DFT results

[r2SCAN] monoclinic Mg₃MnAu₆ intermetallic [P2₁/m]: electrons per atom (filled shells, Mn 3d) = 5.5, band centre from the Fermi level (filled shells, Mn 3d) = -3.54 eV, electrons per atom (filled shells, Au 5d) = 9.8, band centre from the Fermi level (filled shells, Au 5d) = -4.87 eV
[r2SCAN+rVV10] trigonal rubidium calcium thulium bromide RbCaTmBr₆ [P3̄1c]: hole mass (in the ab plane) = 11 m_e, hole mass (along c) = 2.3 m_e
[r2SCAN+rVV10] monoclinic C₅H₈N₂ [P2₁/c]: distance to the next valence band = 0.00 eV
[r2SCAN] rhombohedral Ti₆CBi [R3̄m]: unscreened plasma energy of free electrons = 2.48 eV, least unscreened plasma energy over polarisations = 2.17 eV, lowest plasmon = 16.77 eV, sunlight absorbed by an opaque piece = 45 %, daylight through a 10 nm film = 18 %, width of hyperbolic range = 0.00 eV